| crystal | symmetry | case | theory | surface formation energy [J/m2] |
|---|---|---|---|---|
| Nb10Ge7 | P-31m | (10-12) surface | r2SCAN meta-GGA | 2.0 |
| Y24Al7RhO48 (11-1) | No. 1 | - | r2SCAN meta-GGA | 1.1 |
| BiCuSe2 (001) | No. 62 | - | r2SCAN+rVV10 | 0.3 |
| moncheite (platinum ditelluride) | - | (0001)-oriented surface | vdW-DF-cx | 0.3 |